Simulation summary

We ran ωB97M-V//ωB97X-D3(BJ) on the gas-phase ion-pair dissociation e⁻ + MoO2Cl2(OH2) → MoOCl2(OH2)⁺ + O⁻ + e⁻ (remark: not checked against measurements) and found that its thermochemical threshold at 0 K is 11.93 eV. We ran ωB97M-V//ωB97X-D3(BJ) on the gas-phase dipolar dissociation e⁻ + BF3(OH2) → BF3⁻ + H2O⁺ + e⁻ (remark: not checked against measurements) and found that its thermochemical threshold at 0 K is 13.38 eV. We ran ωB97M-V//ωB97X-D3(BJ) on the gas-phase electron-impact dissociative ionization CFClBrI + e⁻ → Cl⁺ + CFBrI + 2e⁻ and found that its thermochemical threshold at 0 K is 16.18 eV. When the gas-phase dissociative electron attachment e⁻ + MeCp → C6H6 (SMILES CC1=CC=C[C]1) + H⁻ (parent molecule: methylcyclopentadienyl radical) is calculated with ωB97M-V//ωB97X-D3(BJ) (remark: not checked against measurements), the thermochemical threshold at 0 K is 4.12 eV.